[r2SCAN+rVV10 on r2SCAN geometries] Ru (ruthenium) [#194], cleavage fracture on a (0001) plane decorated with Zn_Ru substitutional defects, 3.95 Zn per nm² or 1 per 4 primitive cells of the plane, neutral cell, cut between atomic planes 2.13 Å apart (remark: the same calculation in r2SCAN missed its lab check; r2SCAN probably overstates the clean faces' magnetism): segregation energy per Zn atom from the bulk to the relaxed fracture surface (negative for an embrittler) = -1.32 eV, relative change in relaxed cleavage energy compared with the pristine crystal = -12.8 %